Simulation summary

[r2SCAN] YMnPt6 (space group P4/mmm): unscreened plasma energy of free electrons = 4.81 eV, least unscreened plasma energy over polarisations = 4.29 eV, lowest plasmon = 22.26 eV, sunlight absorbed by an opaque piece = 39 %, daylight through a 10 nm film = 16 %, width of hyperbolic range = 0.00 eV